Calculated properties

According to PBEsol+DMFT, CoNi3Au2Cu2N2 in Fmmm has a largest lasting moment of a d shell in the paramagnet of 1.197 μB and a largest instantaneous moment of a d shell of 1.647 μB.
According to PBEsol+DMFT, a neutral Pd-on-Co antisite defect in CaCoPdGe2 in I-4m2 (25-atom host supercell) has a largest lasting moment of a d shell in the paramagnet of 0.491 μB and a largest instantaneous moment of a d shell of 1.477 μB.
At the PBEsol+DMFT level, Ti-site Zr (next to 8 Rh and 4 Ti) in Ti3Rh2Au in P4/mmm (substitution level 1/12) shows a largest lasting moment of a d shell in the paramagnet of 0.343 μB and a largest instantaneous moment of a d shell of 1.652 μB.
At the PBEsol+DMFT level, Ti-site Ca (site 5 of 6) in Ti5O9 in P-1 (substitution level 1/10) shows a largest lasting moment of a d shell in the paramagnet of 0.834 μB and a largest instantaneous moment of a d shell of 1.395 μB.
At the PBEsol+DMFT level, a MnRh2Ga(110) slab in Fm-3m (thickness t = 4.2 Å) shows a largest lasting moment of a d shell in the paramagnet of 4.053 μB and a largest instantaneous moment of a d shell of 4.142 μB.
According to PBEsol+DMFT, Te-site S (6-fold site) in Nb3Te4 in P6_3/m (substitution level 1/16) has a largest lasting moment of a d shell in the paramagnet of 0.119 μB and a largest instantaneous moment of a d shell of 1.738 μB.
According to PBEsol+DMFT, Mg2Ga2AlVS6Se2 in Cm has a largest lasting moment of a d shell in the paramagnet of 2.027 μB and a largest instantaneous moment of a d shell of 2.329 μB.
At the PBEsol+DMFT level, N-site P (site 1 of 5) in Ti3Cr3CN5 in P3m1 (substitution level 1/20) (remark: not the ground state) shows a largest lasting moment of a d shell in the paramagnet of 2.817 μB and a largest instantaneous moment of a d shell of 3.055 μB.